Computed values

formula; symmetry; experimental value; method; heat of formation [eV atom⁻¹]
Al1 In1 Se2; C2/c, monoclinic; -; r2SCAN+rVV10; -0.76
Rb2Zn2ThSeS4; Cmcm; -; r²SCAN; -1.51
Ca3 Ga2; P4_2/mnm, tetragonal; -; r²SCAN; -0.42
Ti2ZnSb3; P-4m2; -; r²SCAN; -0.37
Ge1 Ni6 P2; P-62c, hexagonal; -; LDA; -0.53
C3 Nb2 Zr2; C2/m, monoclinic; -; r²SCAN; -0.84
tantalum pentoxide; P4/nmm, tetragonal; Ta2O5 (phase not stated): formation enthalpy = -2090 kJ/mol, or -3.09 eV/atom (298 K); HSE06; -2.88
Cs1 Ir2 La2 Si7; Cmcm, orthorhombic; -; GGA-PBEsol; -0.72